We ran PET-OMAD-S+D3(BJ) (machine-learned potential) on BiSbSTe2 in R3m (remark: without LO-TO splitting) and found that its highest zone-center phonon frequency is 239 cm⁻¹. When MoTe2 in P21/m is calculated with vdW-DF-C09, the density of states within about 0.4 eV of the Fermi level is 0.378 states/eV per atom. We ran PET-OMAD-S (machine-learned potential) on a neutral Cu-on-S antisite in lautite (CuAsS) in Pnma (24-atom cell, from the pure elements) and found that its formation energy is 2.58 eV. We ran optB88-vdW on BiSbTe3 in P2/m (remark: doubtful: it includes the strain energy of another functional's geometry) and found that its formation energy is -0.16 eV per atom.